ferroelectric LiNbO3 (space group R3c), In substituting for Nb, 1 in 8 by DFT (r2SCAN) → total magnetization of the cell 2 μ_B, largest atomic spin magnetic moment 0.518 μ_B
In3Ga5P5As3 (space group Pmm2), neutral P vacancy (site 1 of 5), 32-atom cell by DFT (r2SCAN) (remark: doubtful) → total magnetization of the cell 0.482 μ_B, largest atomic spin magnetic moment 0.052 μ_B
monoclinic Ba2Zr3O8 (space group C2/m, monoclinic), neutral interstitial Li atom (Li_i), supercell size: 26 atoms by DFT (r2SCAN) (remark: doubtful: the moment doesn't fit the electron count, so bands are partly filled on this k-mesh) → total magnetization of the cell 0.557 μ_B, largest atomic spin magnetic moment 0.072 μ_B
alpha-quartz silicon(IV) oxide, Cd-for-Si substitution (CdSi), 1/18 substitution by LAK → total magnetization of the cell 2 μ_B, largest atomic spin magnetic moment 0.428 μ_B
trigonal TiTa3Mn8 (space group P3m1, trigonal), Zr-for-Ta substitution (ZrTa) (next to 12 Mn, 3 Ta and 1 Ti), 1/9 substitution by DFT-PBEsol (remark: doubtful) → total magnetization of the cell 3.402 μ_B
chalcopyrite copper aluminium disulphide, Zr-for-Al substitution (ZrAl), 1/10 substitution by DFT (r2SCAN) → total magnetization of the cell 1 μ_B, largest atomic spin magnetic moment 0.548 μ_B
orthorhombic NaNiF3 (sodium nickel trifluoride) (space group Cmcm, orthorhombic), neutral F vacancy (VF) (site 1 of 2), supercell size: 30 atoms by DFT (r2SCAN) (remark: not the ground state) → total magnetization of the cell 11 μ_B, largest atomic spin magnetic moment 1.755 μ_B
scheelite-type strontium molybdate(VI), vanadium-for-Sr substitution, 1/8 substitution by r2SCAN+D3(BJ)-ATM → total magnetization of the cell 3 μ_B, largest atomic spin magnetic moment 2.305 μ_B